Computed values

Compound, Space group, System, Theory, Result, observed
quaternary Heusler AlCoFeTa, -, -, r2SCAN, volume 13.0 Å³ per atom, -
Cu₃Sb₂, Pnma, -, r²SCAN+rVV10, energy of formation 0.03 eV per atom, -
F₄Hf, Fmmm, without spin polarization, r2SCAN, density 6.50 g/cm³; cohesive energy 5.95 eV/atom, "F4Hf (C2/c): cohesive energy 5.97 eV per atom (heats of formation); F4Hf (monoclinic, C2/c): density 7.13 g/cm³"
ordered LaMn₂Ge₀.₅Si₀.₅C, Amm2, -, r2SCAN, bulk modulus 87 GPa, -